Relaxed structures from a DFT study of an O vacancy near the interface of Al2O3 on Si(001)

They can include metastable forms and reference structures, such as a clean host or a free molecule. Learned potentials proposed many of the starting structures, and made any amorphous part.

A periodic cell (Al54H4O92Si104, charge +2), relaxed in r2SCAN:
254
Lattice="10.8885 0 0 0 10.8885 0 0.0498 0.3116 31.9149" pbc="T T T"
O 1.503 4.215 0.049
O 4.092 6.991 0.098
Si 8.505 2.389 0.416
Si 0.026 0.16 0.465
Si 0.276 5.249 0.514
Si 5.17 5.831 0.522
Si 6.06 10.333 0.461
Si 2.597 3.113 0.649
Si 7.814 8.683 0.606
Si 3.105 8.166 0.668
Si 6.968 1.226 1.776
Si 9.638 4.018 1.796
Si 1.438 6.898 1.786
Si 6.874 6.893 1.803
Si 9.57 9.656 1.837
Si 1.455 1.433 1.862
Si 4.159 4.242 1.945
Si 4.368 9.589 1.966
Si 5.599 2.748 3.087
Si 8.267 5.468 3.091
Si 0.08 8.25 3.137
Si 2.889 0.082 3.172
Si 8.273 0.044 3.32
Si 0.08 2.744 3.264
Si 2.764 5.575 3.274
Si 5.604 8.178 3.34
Si 4.213 1.46 4.533
Si 6.907 4.138 4.494
Si 9.606 6.866 4.494
Si 1.466 9.61 4.504
Si 9.617 1.429 4.638
Si 1.426 4.164 4.589
Si 4.153 6.884 4.633
Si 6.926 9.57 4.667
Si 2.83 2.802 5.92
Si 8.244 2.821 5.946
Si 0.068 5.537 5.933
Si 5.545 5.485 5.914
Si 2.795 8.273 5.946
Si 0.123 10.944 5.935
Si 5.532 0.087 5.956
Si 8.298 8.196 5.969
Si 1.455 1.444 7.286
Si 6.885 1.462 7.308
Si 4.17 4.168 7.282
Si 9.594 4.19 7.301
Si 1.431 6.909 7.293
Si 6.884 6.863 7.293
Si 4.147 9.629 7.308
Si 9.643 9.603 7.293
Si 2.791 0.089 8.691
Si 8.271 0.087 8.659
Si 0.075 2.807 8.66
Si 5.518 2.827 8.675
Si 2.815 5.538 8.652
Si 8.244 5.534 8.695
Si 5.523 8.249 8.662
Si 0.093 8.265 8.689
Si 4.147 1.47 10.008
Si 9.595 1.462 10.048
Si 1.43 4.191 9.995
Si 6.872 4.185 10.039
Si 4.16 6.898 10.034
Si 9.59 6.939 10.024
Si 6.893 9.626 10.005
Si 1.419 9.634 10.063
Si 5.548 0.135 11.355
Si 2.771 2.812 11.377
Si 8.206 2.817 11.431
Si 0.072 5.569 11.359
Si 5.554 5.568 11.435
Si 2.792 8.255 11.413
Si 8.238 8.285 11.43
Si 0.05 10.988 11.461
Si 4.173 4.146 12.685
Si 9.558 4.262 12.692
Si 4.199 9.661 12.662
Si 1.414 1.491 12.785
Si 6.841 1.457 12.817
Si 1.396 6.904 12.763
Si 6.916 6.937 12.831
Si 9.531 9.662 12.837
Si 2.832 5.493 14.026
Si 10.853 2.91 14.068
Si 5.546 8.401 14.116
Si 2.868 10.97 14.063
Si 5.459 2.836 14.18
Si 8.291 5.549 14.227
Si 10.892 8.248 14.164
Si 8.158 11.015 14.284
Si 4.17 6.944 15.257
Si 1.449 4.161 15.37
Si 1.437 9.66 15.354
Si 9.497 1.637 15.524
Si 6.842 4.183 15.521
Si 4.095 1.457 15.562
Si 9.603 6.93 15.674
Si 6.768 9.681 15.723
Si 0.445 0.567 16.443
Si 2.146 2.257 16.607
Si 2.684 8.128 16.625
Si 5.703 5.887 16.665
Si 0.522 5.788 16.776
Si 5.582 0.437 17.134
Si 7.951 2.727 17.069
O 1.583 7.002 17.127
Si 7.986 8.101 17.054
O 6.866 6.902 17.269
O 6.956 1.39 17.518
H 4.927 5.325 17.785
O 3.6 8.726 17.789
H 0.101 0.262 17.856
O 0.418 5.038 18.214
O 2.189 2.353 18.256
O 8.534 8.768 18.404
O 8.276 3.385 18.475
O 5.16 0.402 18.747
Al 1.619 0.871 19.343
Al 1.046 3.647 19.293
O 1.518 10.049 19.279
Al 7.017 0.916 19.45
Al 3.746 8.292 19.464
O 8.778 0.649 19.62
O 2.487 4.692 19.609
O 5.454 7.659 19.572
O 0.339 2.064 19.714
O 5.395 4.747 19.831
Al 1.163 6.076 19.792
O 7.91 5.658 19.866
O 2.253 7.501 19.993
Al 8.649 9.67 19.952
Al 6.245 6.194 20.054
O 10.692 7.241 20.105
Al 7.626 3.818 20.17
O 6.568 2.34 20.322
O 6.898 10.185 20.295
Al 0.864 8.816 20.374
Al 4.432 0.223 20.459
O 2.892 1.072 20.556
Al 3.893 4.468 20.6
O 0.264 4.709 20.594
Al 9.82 1.629 20.669
Al 9.111 6.68 20.716
O 4.29 9.413 20.72
O 10.185 9.685 20.811
Al 6.038 8.73 20.994
O 8.083 8.16 21.098
O 9.056 3.167 21.17
O 4.134 3.075 21.642
O 6.08 6.697 21.789
O 5.238 0.765 21.942
O 3.394 5.548 22.018
O 10.589 0.973 22.103
Al 2.828 1.946 22.102
Al 5.844 2.542 22.087
O 6.917 4.109 22.059
O 1.383 9.243 22.124
Al 10.419 4.508 22.168
O 9.065 5.739 22.239
O 1.536 3.162 22.399
Al 10.649 10.068 22.549
Al 4.632 6.528 22.773
O 6.244 9.186 22.756
O 7.357 1.723 22.928
Al 8.193 8.505 22.916
Al 8.319 3.17 22.991
Al 2.163 4.702 23.003
Al 6.674 10.978 22.962
Al 7.207 5.624 23.119
O 0.71 5.668 23.061
O 9.987 8.347 23.175
O 3.97 8.034 23.282
O 8.371 10.277 23.298
O 2.168 0.936 23.361
O 10.066 3.242 23.448
Al 0.445 1.903 23.511
Al 2.405 8.821 23.452
O 5.258 2.768 23.981
O 5.472 5.612 23.989
Al 10.899 7.055 23.964
O 7.651 7.193 23.975
O 7.94 4.401 24.32
Al 4.957 9.224 24.313
O 10.818 10.791 24.304
O 2.967 4.205 24.467
O 5.695 10.87 24.516
O 1.446 7.895 24.614
Al 4.738 4.249 24.729
O 3.148 9.79 24.798
Al 9.174 10.516 24.885
Al 2.055 0.484 25.127
Al 5.013 1.457 25.102
O 0.995 2.131 25.298
O 10.244 6.236 25.371
Al 8.86 5.139 25.592
O 3.388 1.619 25.702
Al 7.386 7.729 25.664
O 5.696 8.325 25.654
O 8.548 9.089 25.74
Al 2.301 3.192 25.875
O 8.556 0.674 26.185
Al 2.003 8.524 26.239
O 4.484 4.371 26.505
O 7.705 6.151 26.462
O 5.814 2.02 26.58
O 1.446 10.317 26.583
O 1.846 4.939 26.651
O 9.88 4.3 26.784
O 3.457 7.481 26.765
Al 0.273 5.833 26.928
Al 3.424 5.756 27.086
Al 7.323 1.41 27.156
O 0.78 7.607 27.216
Al 5.163 8.156 27.425
Al 8.196 9.793 27.399
Al 4.69 2.875 27.704
O 7.199 8.339 27.7
O 2.717 2.902 27.756
Al 9.612 3.051 27.924
Al 0.373 10.912 27.871
O 9.893 9.79 28.013
O 7.917 2.727 28.111
Al 7.571 6.642 28.189
O 7.025 10.942 28.216
O 10.565 1.612 28.348
O 5.617 6.574 28.267
O 4.633 9.483 28.349
Al 10.612 8.197 28.523
O 9.384 6.971 28.561
O 0.482 5.338 28.698
O 4.38 1.375 28.833
Al 1.88 4.293 28.773
O 3.32 5.321 28.861
Al 2.662 1.604 29.04
O 5.589 3.783 28.96
Al 5.423 10.78 29.117
O 1.618 11.084 29.211
O 7.905 5.293 29.326
Al 5.004 5.407 29.422
Al 7.281 3.673 29.519
O 9.818 3.644 29.61
Al 9.773 5.507 29.62
O 1.594 2.823 29.89
O 0.467 8.656 29.961
Al 10.806 2.296 30.076
Al 1.297 9.96 30.611
O 5.732 10.867 30.831
O 5.594 5.471 31.029
O 7.615 3.033 31.084
H 8.276 8.609 31.138
O 10.304 6.008 31.195
O 2.723 9.496 31.422
H 3.457 2.819 31.465
O 9.95 1.766 31.612

A periodic cell (Al54H4O92Si104), relaxed in r2SCAN:
254
Lattice="10.8885 0 0 0 10.8885 0 0.0498 0.3116 31.9149" pbc="T T T"
O 1.48 4.21 0.049
O 4.079 6.995 0.095
Si 8.483 2.4 0.439
Si 0.011 0.169 0.487
Si 0.261 5.253 0.528
Si 5.158 5.839 0.535
Si 6.044 10.342 0.479
Si 7.797 8.691 0.626
Si 2.579 3.119 0.668
Si 3.091 8.167 0.683
Si 6.947 1.236 1.795
Si 9.619 4.03 1.813
Si 1.424 6.901 1.802
Si 6.857 6.9 1.822
Si 1.441 1.44 1.883
Si 9.556 9.66 1.857
Si 4.146 4.251 1.956
Si 4.349 9.595 1.978
Si 5.581 2.76 3.105
Si 8.25 5.48 3.109
Si 2.874 0.088 3.189
Si 0.068 8.254 3.153
Si 8.258 0.054 3.334
Si 0.061 2.753 3.279
Si 2.752 5.581 3.288
Si 5.586 8.192 3.355
Si 6.895 4.145 4.517
Si 9.595 6.871 4.519
Si 1.454 9.614 4.527
Si 4.201 1.465 4.554
Si 1.417 4.168 4.609
Si 9.605 1.435 4.661
Si 4.143 6.889 4.653
Si 6.917 9.575 4.688
Si 0.11 0.065 5.947
Si 2.816 2.809 5.932
Si 0.059 5.543 5.943
Si 5.531 5.496 5.927
Si 5.523 0.094 5.966
Si 8.233 2.828 5.958
Si 8.284 8.207 5.982
Si 2.784 8.277 5.957
Si 1.451 1.445 7.31
Si 6.88 1.464 7.331
Si 4.165 4.168 7.302
Si 9.591 4.191 7.321
Si 1.427 6.909 7.316
Si 6.879 6.864 7.317
Si 4.142 9.63 7.326
Si 9.639 9.604 7.316
Si 2.787 0.091 8.696
Si 8.266 0.09 8.667
Si 0.069 2.812 8.666
Si 5.51 2.831 8.681
Si 2.809 5.541 8.659
Si 8.24 5.538 8.7
Si 0.088 8.271 8.694
Si 5.515 8.255 8.667
Si 4.148 1.468 10.026
Si 1.429 4.189 10.014
Si 9.592 6.939 10.04
Si 6.891 9.625 10.023
Si 9.598 1.461 10.067
Si 6.873 4.184 10.056
Si 4.16 6.897 10.051
Si 1.421 9.631 10.08
Si 5.547 0.137 11.357
Si 2.769 2.812 11.375
Si 8.204 2.816 11.428
Si 0.072 5.575 11.36
Si 5.559 5.573 11.43
Si 2.788 8.255 11.413
Si 8.235 8.284 11.427
Si 0.053 10.989 11.463
Si 4.177 4.148 12.688
Si 9.56 4.259 12.701
Si 4.201 9.657 12.672
Si 1.421 1.489 12.8
Si 6.85 1.451 12.832
Si 1.4 6.902 12.778
Si 6.92 6.938 12.847
Si 9.536 9.652 12.846
Si 2.841 5.494 14.011
Si 10.859 2.913 14.055
Si 5.546 8.396 14.105
Si 2.869 10.967 14.061
Si 5.464 2.836 14.161
Si 8.293 5.55 14.221
Si 10.891 8.25 14.164
Si 8.168 11.012 14.28
Si 4.16 6.954 15.268
Si 1.448 4.176 15.367
Si 1.441 9.655 15.37
Si 9.509 1.642 15.53
Si 6.838 4.184 15.525
Si 4.103 1.461 15.563
Si 9.602 6.931 15.691
Si 6.774 9.67 15.727
Si 0.47 0.589 16.427
Si 2.159 2.276 16.581
Si 5.703 5.889 16.649
Si 2.676 8.123 16.621
Si 0.519 5.793 16.762
Si 7.956 2.732 17.042
Si 7.978 8.096 17.047
Si 5.592 0.429 17.1
O 1.581 6.998 17.18
O 6.858 6.894 17.309
O 6.968 1.384 17.517
H 4.913 5.331 17.763
O 3.588 8.727 17.797
H 0.159 0.316 17.861
O 2.172 2.368 18.247
O 0.414 5.038 18.215
O 8.518 8.759 18.419
O 8.264 3.372 18.472
O 5.178 0.4 18.736
Al 1.617 0.874 19.307
Al 1.061 3.644 19.267
O 1.518 10.049 19.307
Al 7.02 0.925 19.411
Al 3.725 8.306 19.464
O 8.782 0.651 19.62
O 2.501 4.697 19.592
O 5.434 7.664 19.596
O 0.354 2.068 19.746
Al 1.158 6.08 19.742
O 5.421 4.736 19.836
O 7.913 5.659 19.859
Al 8.647 9.678 19.943
Al 6.25 6.203 20.028
O 2.247 7.501 20.016
Al 7.61 3.817 20.139
O 10.685 7.244 20.095
O 6.568 2.328 20.324
O 6.899 10.206 20.314
Al 4.446 0.236 20.428
Al 0.857 8.811 20.376
O 2.903 1.081 20.524
Al 3.903 4.468 20.58
O 0.288 4.713 20.59
Al 9.819 1.632 20.669
Al 9.101 6.696 20.695
O 4.283 9.43 20.72
O 10.176 9.685 20.826
Al 6.029 8.751 20.982
O 8.07 8.166 21.099
O 9.049 3.176 21.16
O 4.139 3.08 21.635
O 6.092 6.671 21.788
O 5.218 0.77 21.947
O 3.399 5.543 22.009
O 10.555 0.977 22.135
Al 2.847 1.93 22.079
Al 5.845 2.539 22.075
O 6.914 4.101 22.062
Al 10.402 4.532 22.138
O 1.373 9.232 22.133
O 9.057 5.758 22.226
O 1.554 3.151 22.391
Al 10.649 10.064 22.557
Al 4.638 6.522 22.759
O 6.232 9.183 22.755
O 7.354 1.72 22.93
Al 8.186 8.501 22.909
Al 8.317 3.171 22.973
Al 2.161 4.702 22.981
Al 6.665 10.978 22.956
Al 7.201 5.624 23.101
O 0.707 5.666 23.055
O 9.976 8.338 23.179
O 2.155 0.932 23.34
O 3.967 8.023 23.281
O 8.361 10.269 23.314
O 10.069 3.272 23.426
Al 0.465 1.957 23.468
Al 2.397 8.799 23.451
O 5.246 2.763 23.984
O 5.465 5.611 23.992
Al 10.891 7.045 23.959
O 7.641 7.192 23.973
O 7.938 4.401 24.311
Al 4.949 9.219 24.305
O 10.839 10.728 24.33
O 2.954 4.207 24.459
O 5.677 10.866 24.512
O 1.442 7.873 24.616
Al 4.726 4.247 24.72
O 3.126 9.777 24.796
Al 9.181 10.498 24.892
Al 2 0.467 25.103
Al 4.984 1.449 25.097
O 0.971 2.138 25.27
O 10.235 6.227 25.369
Al 8.851 5.132 25.589
O 3.353 1.603 25.685
Al 7.374 7.723 25.659
O 5.685 8.324 25.654
O 8.537 9.078 25.749
Al 2.289 3.182 25.861
O 8.544 0.667 26.179
Al 1.994 8.523 26.235
O 4.476 4.367 26.499
O 7.697 6.147 26.461
O 5.791 2.008 26.578
O 1.837 4.934 26.646
O 1.435 10.312 26.596
O 9.868 4.288 26.781
O 3.447 7.478 26.767
Al 0.265 5.827 26.923
Al 7.308 1.405 27.149
Al 3.417 5.75 27.083
O 0.769 7.603 27.21
Al 5.155 8.154 27.428
Al 8.181 9.788 27.402
Al 4.68 2.874 27.707
O 7.184 8.334 27.707
O 2.71 2.897 27.75
Al 9.601 3.041 27.928
Al 0.369 10.899 27.896
O 9.877 9.785 28.009
O 7.902 2.723 28.107
Al 7.561 6.637 28.189
O 7.013 10.939 28.213
O 5.603 6.568 28.263
O 4.628 9.485 28.348
O 10.55 1.601 28.359
Al 10.601 8.194 28.518
O 9.374 6.968 28.559
O 0.472 5.337 28.691
O 4.372 1.377 28.836
Al 1.868 4.289 28.772
O 3.31 5.316 28.857
Al 2.654 1.607 29.048
O 5.58 3.785 28.96
Al 5.414 10.779 29.13
O 1.619 11.087 29.221
O 7.897 5.288 29.321
Al 4.991 5.409 29.432
Al 7.271 3.67 29.524
O 9.81 3.642 29.606
Al 9.766 5.504 29.625
O 1.578 2.826 29.879
O 0.463 8.68 29.938
Al 10.793 2.295 30.096
Al 1.28 9.971 30.635
O 5.725 10.869 30.837
O 5.584 5.482 31.033
O 7.61 3.036 31.084
O 10.305 6.012 31.189
H 8.251 8.625 31.151
O 2.707 9.486 31.422
H 3.426 2.823 31.471
O 9.933 1.774 31.621

A periodic cell (Al54H4O92Si104, charge +1, net moment 1 μB), relaxed in r2SCAN:
254
Lattice="10.8885 0 0 0 10.8885 0 0.0498 0.3116 31.9149" pbc="T T T"
O 1.5 4.206 0.083
O 4.119 6.926 0.13
Si 8.468 2.462 0.451
Si 0.29 5.271 0.528
Si 6.05 10.368 0.519
Si 10.866 0.285 0.615
Si 5.217 5.793 0.564
Si 3.105 8.123 0.602
Si 7.791 8.705 0.625
Si 2.62 3.137 0.685
Si 6.959 1.268 1.807
Si 9.617 4.078 1.808
Si 1.441 6.919 1.791
Si 6.877 6.909 1.835
Si 1.501 1.482 1.926
Si 4.31 9.596 1.931
Si 9.555 9.653 1.858
Si 4.18 4.245 1.986
Si 5.596 2.76 3.14
Si 8.263 5.506 3.134
Si 2.89 0.082 3.21
Si 0.087 8.266 3.152
Si 8.265 0.075 3.337
Si 0.049 2.787 3.277
Si 2.767 5.596 3.283
Si 5.562 8.204 3.328
Si 6.91 4.158 4.532
Si 9.612 6.89 4.53
Si 1.459 9.622 4.539
Si 4.215 1.465 4.573
Si 1.43 4.188 4.606
Si 9.617 1.448 4.663
Si 4.151 6.899 4.656
Si 6.906 9.58 4.669
Si 2.819 2.817 5.933
Si 5.539 5.508 5.933
Si 0.07 5.556 5.95
Si 0.117 0.077 5.952
Si 5.535 0.097 5.977
Si 8.244 2.838 5.968
Si 8.281 8.222 5.975
Si 2.792 8.283 5.963
Si 1.457 1.456 7.315
Si 6.889 1.472 7.337
Si 4.169 4.178 7.302
Si 9.602 4.202 7.327
Si 1.437 6.918 7.323
Si 6.887 6.876 7.32
Si 4.149 9.634 7.332
Si 9.637 9.618 7.313
Si 2.794 0.1 8.698
Si 8.272 0.1 8.674
Si 0.076 2.821 8.672
Si 5.514 2.84 8.681
Si 2.816 5.548 8.665
Si 8.247 5.548 8.702
Si 0.088 8.281 8.691
Si 5.521 8.261 8.674
Si 4.152 1.477 10.028
Si 1.436 4.197 10.02
Si 9.598 6.948 10.042
Si 6.895 9.633 10.028
Si 9.603 1.47 10.072
Si 6.878 4.191 10.055
Si 4.166 6.903 10.056
Si 1.423 9.639 10.079
Si 5.55 0.145 11.359
Si 2.774 2.818 11.378
Si 8.205 2.823 11.431
Si 0.075 5.583 11.361
Si 5.564 5.578 11.433
Si 2.789 8.262 11.413
Si 8.238 8.29 11.43
Si 0.057 10.995 11.464
Si 4.182 4.154 12.69
Si 9.562 4.268 12.7
Si 4.202 9.665 12.673
Si 1.424 1.495 12.802
Si 6.851 1.457 12.835
Si 1.403 6.909 12.78
Si 6.923 6.943 12.848
Si 9.539 9.659 12.846
Si 2.845 5.5 14.01
Si 10.86 2.92 14.052
Si 5.548 8.402 14.103
Si 2.87 10.973 14.065
Si 5.465 2.84 14.166
Si 8.294 5.555 14.224
Si 10.892 8.256 14.164
Si 8.169 11.015 14.281
Si 4.162 6.962 15.268
Si 1.452 4.18 15.361
Si 1.441 9.66 15.369
Si 9.509 1.648 15.527
Si 6.839 4.187 15.529
Si 4.103 1.465 15.569
Si 9.604 6.936 15.691
Si 6.776 9.671 15.727
Si 0.467 0.592 16.423
Si 2.154 2.28 16.579
Si 5.704 5.895 16.647
Si 2.675 8.129 16.62
Si 0.523 5.797 16.753
Si 7.957 2.73 17.044
Si 5.593 0.426 17.101
Si 7.979 8.098 17.051
O 1.583 7.001 17.177
O 6.861 6.893 17.32
O 6.968 1.383 17.52
H 4.906 5.341 17.758
O 3.584 8.736 17.799
H 0.152 0.329 17.859
O 2.147 2.367 18.248
O 0.415 5.037 18.202
O 8.514 8.759 18.427
O 8.268 3.363 18.478
O 5.185 0.39 18.74
Al 1.612 0.865 19.304
Al 1.039 3.633 19.264
O 1.502 10.041 19.295
Al 7.017 0.92 19.41
Al 3.719 8.301 19.461
O 8.779 0.648 19.631
O 2.479 4.686 19.607
O 5.431 7.664 19.586
Al 1.145 6.074 19.732
O 0.358 2.051 19.785
O 5.421 4.729 19.829
O 7.915 5.651 19.861
Al 8.645 9.679 19.949
Al 6.25 6.199 19.997
O 2.24 7.493 20.014
Al 7.611 3.808 20.137
O 10.677 7.247 20.098
O 6.567 2.32 20.329
O 6.895 10.206 20.33
Al 4.452 0.219 20.431
Al 0.846 8.809 20.366
O 2.903 1.056 20.521
Al 3.899 4.455 20.563
O 0.244 4.708 20.562
Al 9.816 1.611 20.695
Al 9.095 6.695 20.693
O 4.281 9.414 20.732
O 10.171 9.697 20.844
Al 6.03 8.74 20.982
O 8.072 8.168 21.103
O 9.044 3.165 21.175
O 4.13 3.067 21.617
O 6.103 6.676 21.765
O 5.208 0.76 21.961
O 3.41 5.534 21.998
Al 2.845 1.908 22.072
Al 5.836 2.529 22.065
O 6.91 4.095 22.066
Al 10.379 4.521 22.115
O 1.374 9.234 22.114
O 10.519 0.972 22.197
O 9.042 5.763 22.239
O 1.553 3.146 22.375
Al 10.663 10.051 22.576
Al 4.646 6.523 22.724
O 6.236 9.181 22.767
O 7.342 1.712 22.946
Al 8.177 8.505 22.909
Al 8.303 3.164 22.985
Al 2.168 4.694 22.96
O 0.71 5.647 22.995
Al 6.662 10.971 22.98
Al 7.202 5.622 23.086
O 9.965 8.325 23.186
O 2.132 0.938 23.348
O 3.987 8.015 23.283
O 10.056 3.295 23.434
Al 2.402 8.767 23.409
O 8.35 10.252 23.398
Al 0.471 2.007 23.454
Al 10.871 6.994 23.909
O 5.212 2.767 23.959
O 5.466 5.635 23.973
O 7.613 7.197 23.975
O 7.881 4.384 24.337
Al 4.93 9.215 24.32
O 10.886 10.632 24.381
O 2.953 4.202 24.457
O 1.458 7.795 24.537
O 5.648 10.859 24.53
Al 4.733 4.268 24.688
O 3.084 9.735 24.792
Al 9.221 10.429 24.953
Al 1.908 0.427 25.108
Al 4.946 1.456 25.067
O 0.943 2.146 25.267
O 10.208 6.09 25.27
Al 8.807 5.076 25.621
Al 7.35 7.713 25.64
O 3.324 1.566 25.681
O 5.666 8.371 25.74
Al 2.303 3.14 25.832
O 8.539 9.021 25.837
Al 1.939 8.512 26.146
O 8.549 0.606 26.23
O 5.817 2.071 26.507
O 4.554 4.47 26.467
O 7.736 6.204 26.524
O 1.876 4.918 26.649
O 1.438 10.264 26.628
O 9.86 4.204 26.792
Al 0.26 5.733 26.8
O 3.419 7.553 26.858
O 0.658 7.501 26.962
Al 7.295 1.409 27.112
Al 3.452 5.793 27.07
Al 5.144 8.197 27.525
Al 8.181 9.802 27.452
Al 4.77 2.982 27.645
O 2.838 2.982 27.722
Al 9.682 2.908 27.948
O 7.091 8.419 27.861
O 7.956 2.654 28.128
O 9.838 9.778 28.106
Al 0.563 10.678 28.182
O 6.898 10.938 28.156
O 5.59 6.626 28.33
Al 7.582 6.715 28.256
Al 10.653 8.185 28.31
O 10.662 1.484 28.523
O 0.462 5.403 28.614
Al 1.878 4.373 28.687
O 9.377 7.087 28.689
O 4.376 9.476 28.658
O 4.519 1.494 28.83
O 5.655 3.861 28.912
O 3.328 5.379 28.853
O 1.131 8.996 29.007
Al 2.81 1.813 29.079
O 2.053 0.301 29.184
Al 5.438 10.886 29.183
O 7.953 5.308 29.304
Al 7.336 3.687 29.494
Al 5.006 5.424 29.46
Al 2.705 9.545 29.517
O 9.866 3.645 29.586
Al 9.802 5.526 29.6
O 1.633 2.954 29.838
Al 10.877 2.344 30.15
O 5.713 10.893 30.871
O 7.63 3.057 31.066
O 5.627 5.444 31.051
O 10.411 6.056 31.143
H 8.241 8.652 31.144
O 2.796 9.244 31.18
H 3.44 2.814 31.476
O 9.973 1.857 31.686
